Computed values

oxygen vacancy in amorphous InGaZnO4 (cooling rate 270 K/ps) (168-atom sample no. 2, Fermi level at the conduction band minimum, against ½O2) was studied in r2SCAN (remark: a learned potential made the glass; not checked against measurements; corrected for the glass's own relaxation), where its formation plus migration energy for long-range diffusion, from the lowest-energy site, charge state +2 equals 3.32 eV.
The band of the antisymmetric deformation of CH3 bonded to N (4 modes per cell) at the reacting site after the step O-H* + SiMe3(NMe2) → O-SiMe2(NMe2)* + CH4 on amorphous SiO2 with 4.1 OH/nm² (1.5 nm² cell) was studied in PBEsol (remark: such values missed their lab check in r2SCAN+rVV10; one small patch, and a learned potential made the glass; the product may have lower forms), where its harmonic vibrational frequency (intensity-weighted average) equals 1424 cm^-1.